wurtzite AlN with Mg on 8.33% of the cation sites and Zr on 8.33% of the cation sites, (0001) film at -1% biaxial strain, one quasi-random Al40Mg4Zr4N48 cell by LDA (remark: the same calculation in r2SCAN+rVV10 missed its lab check) → ε∞ perpendicular to c 4.89, high-frequency dielectric constant parallel to the c axis 5.18
wurtzite AlN with B on 8.33% of the cation sites, (0001) film at 0% biaxial strain, one quasi-random Al44B4N48 cell by r2SCAN+rVV10 (remark: this method missed its lab check) → ε∞ perpendicular to c 4.27, high-frequency dielectric constant parallel to the c axis 4.45
wurtzite Zn0.67Mg0.33O with uncompensated vacancies on 2.08% of the O sites, stress-free, one quasi-random Zn32Mg16O47 cell by r2SCAN+rVV10 (remark: this method missed its lab check) → ε∞ perpendicular to c 3.77, high-frequency dielectric constant parallel to the c axis 3.83
magnesium- and vanadium-codoped wurtzite AlN, with 16.7% and 8.33% of cation sites occupied, respectively, stress-free, one quasi-random Al36Mg8V4N48 cell by r2SCAN+rVV10 (remark: this method missed its lab check) → ε∞ perpendicular to c 4.89, high-frequency dielectric constant parallel to the c axis 5.16